r2SCAN+rVV10 predicts that yttrium-doped Hf0.5Zr0.5O2, monoclinic P21/c polymorph, 12.5% cation-site substitution, 3.12% of O sites vacant as compensation (clamped to the polar phase's (001) plane at -2% biaxial strain, in its own lowest orientation, one quasi-random Hf14Zr14Y4O62 cell) (remark: not checked against measurements) has a total energy relative to the ferroelectric orthorhombic (Pca2_1) film of 1.3 meV per formula unit.